Simulation summary

| crystal | case | method | remark | result |
|---|---|---|---|---|
| a free-standing (011) film of 7 cation layers cut from polar orthorhombic (Pca21) Hf0.5Zr0.5O2 | polar axis c, Hf and Zr in alternate planes, bare | r2SCAN+rVV10 | the same calculation in HSE06 missed its lab check; it may have no barrier to the lower form; only metastable; the k-mesh can miss a band edge | bulk-referenced ionization potential of the positively polarized surface 5.47 eV; IP (bulk VBM, P⁻ surface) 7.29 eV |
| Pca2_1 ZrO2 (010) slab in vacuum (6 cation layers) | 1 × 2 surface unit cell, both faces bare, polar direction [001] | r2SCAN+rVV10 | not checked against measurements; the k-mesh can miss a band edge | ionisation energy I measured to the upper of the slab's two vacuum levels 8.08 eV; IP (surface with the lower vacuum level) 7.37 eV; electron affinity (EA) at the higher-vacuum-level face 3.96 eV; electron affinity χ at the face with the lower vacuum level 3.26 eV; computed band gap (counting any surface states) 4.1 eV |
| Pca2_1 HfO2 (101) slab in vacuum (8 cation layers) | polar c axis, 1 O adsorbed as peroxide per 36 Å² cell on each surface | r2SCAN+rVV10 | the same calculation in HSE06 missed its lab check; it may have no barrier to the lower form; only metastable; the k-mesh can miss a band edge | bulk-referenced ionization potential of the positively polarized surface 6.89 eV; IP (bulk VBM, P⁻ surface) 9.04 eV |